{"formula": "Al₄S₄TeSe", "sg": "Imm2", "xc": "revM06", "average volume per atom [Å3/atom]": 24.5}
{"formula": "Cu₂HgZrSe₂Te₂", "sg": "Fmm2", "case": "biaxial ε∥ = +1%, (100) plane", "xc": "PET-OMat-S (machine-learned potential)", "average volume per atom [Å3/atom]": 28.1}
{"formula": "InGaAsSb", "sg": "P4mm", "case": "biaxial ε∥ = +1.5%, (001) plane", "xc": "optPBE-vdW", "average volume per atom [Å3/atom]": 28.0}
{"formula": "Ba2P", "sg": "Pnnm", "xc": "GGA-PBEsol", "average volume per atom [Å3/atom]": 44.1}
{"formula": "In₂Ga₃P₂As₃", "sg": "Imm2", "case": "biaxial ε∥ = -1%, (001) plane", "xc": "r2SCAN meta-GGA", "average volume per atom [Å3/atom]": 23.6}
{"formula": "ScPS", "sg": "P4/nmm", "xc": "r²SCAN0", "average volume per atom [Å3/atom]": 16.5}
{"formula": "TiTaNiAu", "sg": "P4mm", "xc": "GGA-PBEsol", "average volume per atom [Å3/atom]": 15.1}
{"formula": "PbGe", "sg": "C2/m", "case": "2 GPa", "xc": "HSE06 hybrid DFT", "average volume per atom [Å3/atom]": 30.3}
{"formula": "SrGaB₂O₆", "sg": "R3̄", "case": "biaxial ε∥ = +1%, (0001) plane", "xc": "r²SCAN+D4", "average volume per atom [Å3/atom]": 11.3}
{"formula": "HgGaSbTe", "sg": "R3m", "xc": "r²SCAN+D3(BJ)-ATM", "average volume per atom [Å3/atom]": 31.5}
{"formula": "Mn₄GaC", "sg": "I422", "xc": "GGA-PBEsol", "remark": "not the ground state; doubtful", "average volume per atom [Å3/atom]": 10.0}
{"formula": "AlTiPt₆", "sg": "P4/mmm", "xc": "r2SCAN meta-GGA", "average volume per atom [Å3/atom]": 14.9}